{"formula": "melt-quenched amorphous Ge32Se63S5", "xc": "r²SCAN+rVV10", "remark": "a learned potential made the glass; this method failed its lab check; its conductivities tend to be low", "thermal conductivity at 600 K from Allen-Feldman theory [W/m·K]": 0.155}
{"formula": "melt-quenched amorphous 52.1HfO2·24.5TiO2·17ZrO2·6.4Sc2O3", "xc": "r²SCAN+rVV10", "remark": "a learned potential made the glass; this method failed its lab check; its conductivities tend to be low", "thermal conductivity at 100 K from Allen-Feldman theory [W/m·K]": 0.410, "thermal conductivity at 150 K from Allen-Feldman theory [W/m·K]": 0.589, "thermal conductivity at 200 K from Allen-Feldman theory [W/m·K]": 0.725, "thermal conductivity at 250 K from Allen-Feldman theory [W/m·K]": 0.824, "thermal conductivity at 400 K from Allen-Feldman theory [W/m·K]": 0.985, "thermal conductivity at 500 K from Allen-Feldman theory [W/m·K]": 1.04}
{"formula": "amorphous Si oxynitride with 21% N", "xc": "r²SCAN+rVV10", "remark": "a learned potential made the glass; this method failed its lab check; its conductivities tend to be low", "thermal conductivity at 600 K from Allen-Feldman theory [W/m·K]": 1.13}
{"formula": "melt-quenched amorphous 97.4SiO2·2.6B2O3", "xc": "r²SCAN+rVV10", "remark": "a learned potential made the glass; this method failed its lab check; its conductivities tend to be low", "thermal conductivity at 600 K from Allen-Feldman theory [W/m·K]": 1.16}
{"formula": "amorphous Si63Mg37 oxynitride with 30% N", "xc": "r²SCAN+rVV10", "remark": "a learned potential made the glass; this method failed its lab check; its conductivities tend to be low", "thermal conductivity at 600 K from Allen-Feldman theory [W/m·K]": 1.35}
{"formula": "amorphous Zn51Sn28Ga21 oxide", "xc": "r²SCAN+rVV10", "remark": "a learned potential made the glass; this method failed its lab check; its conductivities tend to be low", "thermal conductivity at 100 K from Allen-Feldman theory [W/m·K]": 0.461, "thermal conductivity at 150 K from Allen-Feldman theory [W/m·K]": 0.606, "thermal conductivity at 200 K from Allen-Feldman theory [W/m·K]": 0.703, "thermal conductivity at 250 K from Allen-Feldman theory [W/m·K]": 0.770, "thermal conductivity at 400 K from Allen-Feldman theory [W/m·K]": 0.872, "thermal conductivity at 500 K from Allen-Feldman theory [W/m·K]": 0.903}
{"formula": "melt-quenched amorphous As22Sb39Te39", "xc": "r²SCAN+rVV10", "remark": "a learned potential made the glass; this method failed its lab check; its conductivities tend to be low", "thermal conductivity at 600 K from Allen-Feldman theory [W/m·K]": 0.159}
{"formula": "melt-quenched amorphous As33Sb26Se41", "xc": "r²SCAN+rVV10", "remark": "a learned potential made the glass; this method failed its lab check; its conductivities tend to be low", "thermal conductivity at 100 K from Allen-Feldman theory [W/m·K]": 0.141, "thermal conductivity at 150 K from Allen-Feldman theory [W/m·K]": 0.149, "thermal conductivity at 200 K from Allen-Feldman theory [W/m·K]": 0.152, "thermal conductivity at 250 K from Allen-Feldman theory [W/m·K]": 0.154, "thermal conductivity at 400 K from Allen-Feldman theory [W/m·K]": 0.156, "thermal conductivity at 500 K from Allen-Feldman theory [W/m·K]": 0.156}